Calculated properties

compound	symmetry	case	method	result
TaTiN₂	P4/mmm	-	WC	calculated energy gap 0.0 eV
InBN₂	P6̄2m	-	GW (G0W0 from PBE)	calculated Eg (direct) 2.066 eV
NaY3S3TeSe	P-6	-	PBEsol	calculated energy gap 1.3 eV
Mg₃SeTe₂	Imm2	-1.5% uniaxial strain along [100]	GLLB-SC	calculated Eg (direct) 4.093 eV